Simulation summary

crystal & space group & case & theory & result \\
\hline
zinc copper germanide Zn2Cu3Ge & R-3m & - & r2SCAN+SOC & density of states N(E) averaged over approximately E_F ± 0.2 eV 0.260 states/eV per atom \\
intermetallic ZnAl3 & C2/m & - & vdW-DF & density of states N(E) averaged over approximately E_F ± 0.2 eV 0.377 states/eV per atom; avg. Fermi velocity v_F 12.43 10⁵ m/s; orientationally averaged unscreened plasma frequency 11.03 eV; (ρλ)_avg over directions 6.015 10⁻¹⁶ Ω m² \\
barium chromium nickel arsenide BaCrNiAs2 & I-4m2 & at 16 GPa & vdW-DF-cx & density of states N(E) averaged over approximately E_F ± 0.2 eV 0.533 states/eV per atom; spin polarisation of the electronic states near the Fermi level 22.03 %; largest atomic spin magnetic moment 1.907 μ_B \\
intermetallic ZrTaAg & P4/nmm & - & WC & density of states N(E) averaged over approximately E_F ± 0.2 eV 0.899 states/eV per atom \\
intermetallic Pd7Cd & Fm-3m & +2.4% uniaxial strain along [110] & PBEsol & density of states N(E) averaged over approximately E_F ± 0.2 eV 1.434 states/eV per atom; total energy per atom referenced to zero strain 3.373 meV/atom; applied uniaxial stress (σ > 0 for tension) 2.761 GPa \\
intermetallic Ti2CuPd5 & I4/mmm & - & LDA & density of states N(E) averaged over approximately E_F ± 0.2 eV 1.231 states/eV per atom; spin polarisation of the electronic states near the Fermi level 36.34 %; largest atomic spin magnetic moment 0.306 μ_B \\
Pd3S2 & R32 & - & r²SCAN & density of states N(E) averaged over approximately E_F ± 0.2 eV 0.355 states/eV per atom \\
rhombohedral LaCuO3 & - & +2.4% uniaxial strain along [11-20], other dimensions held & WC & density of states N(E) averaged over approximately E_F ± 0.2 eV 0.287 states/eV per atom; total energy per atom referenced to zero strain 4.452 meV/atom; applied uniaxial stress (σ > 0 for tension) 5.508 GPa \\
intermetallic MgCoGa & I4mm & - & optB88-vdW & density of states N(E) averaged over approximately E_F ± 0.2 eV 0.513 states/eV per atom; avg. Fermi velocity v_F 3.899 10⁵ m/s; spin polarisation of the electronic states near the Fermi level 21.59 %; largest atomic spin magnetic moment 0.437 μ_B \\
D022 Pd3In & - & +0.75% uniaxial strain along [110] & LAK & density of states N(E) averaged over approximately E_F ± 0.2 eV 0.336 states/eV per atom; avg. Fermi velocity v_F 7.800 10⁵ m/s \\
SrCo2Ge2 & I4/mmm & - & PBEsol+U & density of states N(E) averaged over approximately E_F ± 0.2 eV 0.488 states/eV per atom \\
intermetallic ScAg2Ga2 & I4/mmm & on the lattice of YAg2Ga2 & revTPSS & density of states N(E) averaged over approximately E_F ± 0.2 eV 0.571 states/eV per atom \\
Ti2HfCN2 & I4/mmm & - & LDA & density of states N(E) averaged over approximately E_F ± 0.2 eV 0.361 states/eV per atom \\
intermetallic PtCu & Pmma & - & r²SCAN & density of states N(E) averaged over approximately E_F ± 0.2 eV 0.790 states/eV per atom; avg. Fermi velocity v_F 3.584 10⁵ m/s \\
lutetium iron antimonide Lu3FeSb & Pm-3m & - & LDA & density of states N(E) averaged over approximately E_F ± 0.2 eV 0.948 states/eV per atom \\
BePbSb2 & I-42d & - & HSEsol & density of states N(E) averaged over approximately E_F ± 0.2 eV 0.040 states/eV per atom \\